First-principles data

HfZr2Se6 (P-31c) | r2SCAN+D3(BJ) | me*: 0.51 m₀
LaRbSe2 (R-3m) | MS2 | me*: 0.62 m₀
AgBC4N4 (P-43m), +0.8% [001] uniaxial strain | DFT-PBEsol | me*: 2.78 m₀
In3Se2S (P3m1) | r2SCAN+D3(BJ) | me*: 0.14 m₀
willemite-II N4Si3, +1.5% equibiaxial strain in (001) | GFN1-xTB (tight binding) | me*: 0.74 m₀ [observed: N4Si3 (amorphous): electron mass 0.5 m_e (film, approximate value)]
BeGa2Te4 (I-4) | HLE17 (remark: doubtful) | me*: 0.54 m₀
As2Ca3PS3Y3 (Cm) | DFT-PBEsol (remark: doubtful: the gap is so narrow that the bands may be inverted) | me*: 0.26 m₀
KTaO3 (Pm-3m) | DFT-PBEsol | me*: 0.38 m₀ [observed: electron mass 0.8 m_e (perovskite, density-of-states, Seebeck coefficient)]
C2Cl2FNS (P2_12_12_1), +1.2% equibiaxial strain in (001) | r2SCAN+rVV10 | me*: 2.54 m₀
AgCl6CoCs2 (P-3m1) | DFT-PBEsol (remark: doubtful) | me*: 2.08 m₀
Tl2AuI3Br2 (P-1) | DFT-r2SCAN (remark: doubtful) | me*: 0.17 m₀
B2O6PbZr (R-3) | DFT-HSE06 | me*: 1.01 m₀
BiS2 (C2/m), uniaxial ε_[001] = +1.6%, ε⊥ = 0 | rev-vdW-DF2 | me*: 0.39 m₀
CsH (Pm-3m), +2% equibiaxial strain in (111) | DFT-r2SCAN | me*: 0.42 m₀
Cl2MgSSr (P2/m) | DFT-HSE06 | me*: 0.36 m₀
Ca3Hf2S7 (I4/mmm) | DFT-r2SCAN | me*: 0.27 m₀
1T-HfS2 (P-3m1) | rev-vdW-DF2 | me*: 0.56 m₀
BiCa2S5Sc (Cmc2_1), 6 GPa | DFT-r2SCAN | me*: 1.12 m₀
CaO6SrZr2 (P4/mmm) | DFT-PBEsol | me*: 0.49 m₀
CuInO3Pb2S (P4/nmm) | DFT-PBEsol (remark: doubtful: the gap is so narrow that the bands may be inverted) | me*: 0.35 m₀
Cs2Se5 (C2/m) | LMBJ | me*: 0.59 m₀
CsNa2P (R3m) | DFT-r2SCAN | me*: 0.15 m₀
Al2As2InSb (Cm) | DFT-r2SCAN | me*: 0.10 m₀
H8Si (I-4m2), 1 GPa | HSE06+D3 (remark: doubtful) | me*: 0.73 m₀
F3Ge3O4P (P1) | DFT-PBEsol (remark: doubtful) | me*: 1.29 m₀
CO2 (P2_1/c) | DFT-PBEsol (remark: doubtful) | me*: 1.33 m₀
CaO5Si2 (Cmcm) | DFT-r2SCAN | me*: 0.54 m₀
Hg2KPSe4 (I222) | MGGAC | me*: 0.20 m₀
Ba3O6W (Fm-3m) | DFT-r2SCAN | me*: 0.69 m₀
C16H11BrO (P21/c), at 3 GPa | HISS (remark: doubtful) | me*: 4.49 m₀
BiCsKLaTe4 (P2/m) | AM05 (remark: doubtful) | me*: 0.24 m₀
ClF6K (R-3m), +1.6% equibiaxial strain in (11-20) | DFT-r2SCAN (remark: doubtful: two programs disagree under PBEsol) | me*: 1.86 m₀